2H-MoSe2 (P63/mmc) with a substitutional As_Se density of 3.2×10²⁰ cm⁻³ (1% of the Se sublattice), periodically doped bulk layered solid, neutral dopants, cell held at the pristine r2SCAN+rVV10 size and shape, no spin-orbit interaction by LAK on r²SCAN+rVV10 geometries (remark: the same calculation in HSE06 missed its lab check) => hole effective mass from the plasma frequency 0.991 mₑ, unscreened Drude plasma energy 0.670 eV
boron-doped SiGe (F-43m) with a dopant concentration of 2.2×10²⁰ atoms/cm³ (0.926% of the silicon replaced), ordered alloy supercell, periodic charge-neutral doping, pristine r2SCAN lattice constants, SOC not included by LAK on r²SCAN geometries (remark: the same calculation in HSE06 missed its lab check) => hole effective mass from the plasma frequency 0.306 mₑ, unscreened Drude plasma energy 0.989 eV
P-4m2 Si3Ge with 7.5×10²⁰ In atoms/cm³ occupying 2.08% of the Si positions, ordered alloy, periodic array of neutral dopants, site beside 2 Si and 2 Ge, at the undoped r2SCAN lattice, site symmetry mm2, no spin-orbit coupling by r2SCAN (remark: the same calculation in HSE06 missed its lab check; another form is close in energy, and other methods may prefer it) => hole effective mass from the plasma frequency 0.360 mₑ, unscreened Drude plasma energy 1.70 eV
2H-MoTe2 (P63/mmc) containing 1.6×10²¹ cm⁻³ substitutional Ta_Mo defects (12.5% of Mo sites), periodically doped bulk layered solid, neutral dopants, cell held at the pristine r2SCAN+rVV10 size and shape, no spin-orbit interaction by LAK on r²SCAN+rVV10 geometries (remark: the same calculation in HSE06 missed its lab check; the band is ill-defined at some k-points; the sampled k-points may miss some valleys) => hole effective mass from the plasma frequency 1.48 mₑ, unscreened Drude plasma energy 1.23 eV
2H-MoSe2 (P63/mmc) with a substitutional Nb_Mo density of 5.0×10²⁰ cm⁻³ (3.12% of the Mo sublattice), periodically doped bulk layered solid, neutral dopants, cell held at the pristine r2SCAN+rVV10 size and shape, no spin-orbit interaction by TASK on r²SCAN+rVV10 geometries (remark: the same calculation in HSE06 missed its lab check; the sampled k-points may miss some valleys) => hole effective mass from the plasma frequency 0.983 mₑ, unscreened Drude plasma energy 0.841 eV
4H-SiC (P63mc) with B on 1.56% of the Si sites (7.6×10²⁰ cm⁻³), periodic array of neutral dopants, site beside 4 C (hexagonal), at the undoped r2SCAN lattice, site symmetry 3m, no spin-orbit coupling by r2SCAN (remark: the same calculation in HSE06 missed its lab check; another form is close in energy, and other methods may prefer it) => hole effective mass from the plasma frequency 1.10 mₑ, unscreened Drude plasma energy 0.972 eV
SiGe:B (F-43m, [B] = 1.5×10²¹ cm⁻³, 6.25% of the Ge sublattice), ordered alloy supercell, periodic charge-neutral doping, pristine r2SCAN lattice constants, SOC not included by r2SCAN (remark: the same calculation in HSE06 missed its lab check) => hole effective mass from the plasma frequency 0.353 mₑ, unscreened Drude plasma energy 2.39 eV
GaN (space group P6_3mc) doped with 9.2×10²⁰ cm⁻³ of Cd replacing 2.08% of the Ga atoms, periodically repeated neutral dopants, lattice constants fixed at the undoped r2SCAN values, no SOC by LAK on r²SCAN geometries (remark: the same calculation in HSE06 missed its lab check; the mass is rough, as the band is strongly mixed) => hole effective mass from the plasma frequency 2.08 mₑ, unscreened Drude plasma energy 0.779 eV
diamond-structure Si (Fd-3m) in which Al replaces 0.781% of the atoms (N_Al = 3.9×10²⁰ cm⁻³), periodically repeated neutral dopants, lattice constants fixed at the undoped r2SCAN values, no SOC by HSE06 on r²SCAN geometries (remark: this method missed its lab check) => hole effective mass from the plasma frequency 0.366 mₑ, unscreened Drude plasma energy 1.21 eV
2H-WS2 (P63/mmc) with a substitutional P_S density of 5.7×10²⁰ cm⁻³ (1.56% of the S sublattice), periodically doped bulk layered solid, neutral dopants, cell held at the pristine r2SCAN+rVV10 size and shape, no spin-orbit interaction by r²SCAN on r²SCAN+rVV10 geometries (remark: the same calculation in HSE06 missed its lab check) => hole effective mass from the plasma frequency 0.811 mₑ, unscreened Drude plasma energy 0.989 eV
2H-WS2 (P63/mmc) with a substitutional As_S density of 7.7×10²⁰ cm⁻³ (2.08% of the S sublattice), periodically doped bulk layered solid, neutral dopants, cell held at the pristine r2SCAN+rVV10 size and shape, no spin-orbit interaction by HSE06 on r²SCAN+rVV10 geometries (remark: this method missed its lab check) => hole effective mass from the plasma frequency 0.741 mₑ, unscreened Drude plasma energy 1.19 eV
Si3Ge (P-4m2) with In on 1.04% of the Si sites (3.8×10²⁰ cm⁻³), ordered alloy, periodic array of neutral dopants, site beside 2 Si and 2 Ge, at the undoped r2SCAN lattice, site symmetry mm2, no spin-orbit coupling by r2SCAN (remark: the same calculation in HSE06 missed its lab check; another form is close in energy, and other methods may prefer it) => hole effective mass from the plasma frequency 0.353 mₑ, unscreened Drude plasma energy 1.21 eV
Si3Ge (P-4m2) with Ga on 2.08% of the Ge sites (2.5×10²⁰ cm⁻³), ordered alloy, periodic array of neutral dopants, at the undoped r2SCAN lattice, no spin-orbit coupling by LAK on r²SCAN geometries (remark: the same calculation in HSE06 missed its lab check) => hole effective mass from the plasma frequency 0.337 mₑ, unscreened Drude plasma energy 1.01 eV
2H-WSe2 (P63/mmc) with V on 2% of the W sites (3.2×10²⁰ cm⁻³), bulk layered crystal, periodic array of neutral dopants, at the undoped r2SCAN+rVV10 lattice, no spin-orbit coupling by LAK on r²SCAN+rVV10 geometries (remark: the same calculation in HSE06 missed its lab check; the sampled k-points may miss some valleys) => hole effective mass from the plasma frequency 0.881 mₑ, unscreened Drude plasma energy 0.710 eV
boron-doped SiGe (F-43m) with a dopant concentration of 2.2×10²⁰ atoms/cm³ (0.926% of the germanium replaced), ordered alloy supercell, periodic charge-neutral doping, pristine r2SCAN lattice constants, SOC not included by TASK on r²SCAN geometries (remark: the same calculation in HSE06 missed its lab check) => hole effective mass from the plasma frequency 0.265 mₑ, unscreened Drude plasma energy 1.06 eV
InP (F-43m) with Ge on 3.12% of the P sites (6.1×10²⁰ cm⁻³), periodic array of neutral dopants, at the undoped r2SCAN+rVV10 lattice, no spin-orbit coupling by TASK on r²SCAN geometries (remark: the same calculation in HSE06 missed its lab check; the mass is rough, as the band is strongly mixed) => hole effective mass from the plasma frequency 0.503 mₑ, unscreened Drude plasma energy 1.30 eV
indium-doped SiGe (F-43m) with a dopant concentration of 8.7×10²⁰ atoms/cm³ (3.7% of the germanium replaced), ordered alloy supercell, periodic charge-neutral doping, pristine r2SCAN lattice constants, SOC not included by r2SCAN (remark: the same calculation in HSE06 missed its lab check) => hole effective mass from the plasma frequency 0.330 mₑ, unscreened Drude plasma energy 1.90 eV
2H-MoSe2 (P63/mmc) with a substitutional Nb_Mo density of 3.2×10²⁰ cm⁻³ (2% of the Mo sublattice), periodically doped bulk layered solid, neutral dopants, cell held at the pristine r2SCAN+rVV10 size and shape, no spin-orbit interaction by TASK on r²SCAN+rVV10 geometries (remark: the same calculation in HSE06 missed its lab check) => hole effective mass from the plasma frequency 0.935 mₑ, unscreened Drude plasma energy 0.690 eV
2H-WSe2 (P63/mmc) with As on 6.25% of the Se sites (2.0×10²¹ cm⁻³), bulk layered crystal, periodic array of neutral dopants, at the undoped r2SCAN+rVV10 lattice, no spin-orbit coupling by LAK on r²SCAN+rVV10 geometries (remark: the same calculation in HSE06 missed its lab check; the sampled k-points may miss some valleys) => hole effective mass from the plasma frequency 0.929 mₑ, unscreened Drude plasma energy 1.73 eV
diamond-structure Si (Fd-3m) in which In replaces 1.56% of the atoms (N_In = 7.7×10²⁰ cm⁻³), periodically repeated neutral dopants, lattice constants fixed at the undoped r2SCAN values, no SOC by LAK on r²SCAN geometries (remark: the same calculation in HSE06 missed its lab check; the mass is rough, as the band is strongly mixed) => hole effective mass from the plasma frequency 0.401 mₑ, unscreened Drude plasma energy 1.63 eV
SiGe:Al (F-43m, [Al] = 1.5×10²¹ cm⁻³, 6.25% of the Ge sublattice), ordered alloy supercell, periodic charge-neutral doping, pristine r2SCAN lattice constants, SOC not included by r2SCAN (remark: the same calculation in HSE06 missed its lab check) => hole effective mass from the plasma frequency 0.354 mₑ, unscreened Drude plasma energy 2.39 eV
P-4m2 Si3Ge with 2.5×10²⁰ B atoms/cm³ occupying 2.08% of the Ge positions, ordered alloy supercell, periodic charge-neutral doping, pristine r2SCAN lattice constants, SOC not included by r2SCAN (remark: the same calculation in HSE06 missed its lab check) => hole effective mass from the plasma frequency 0.319 mₑ, unscreened Drude plasma energy 1.04 eV